{"formula": "single Ru adatom on 1.5% biaxially tensile-strained Cu(110)", "xc": "r²SCAN+rVV10", "nearest-neighbor Cu distance at the saddle point of the minimum-barrier hop [angstrom]": 2.38, "vertical distance above the clean surface's outermost atom at the saddle of the minimum-barrier hop [angstrom]": 1.12, "q_Bader at the saddle point of the easiest hop [e]": -0.03, "adatom local spin magnetic moment, magnitude, by Hirshfeld analysis at the saddle of the minimum-barrier hop [μB]": 2.24}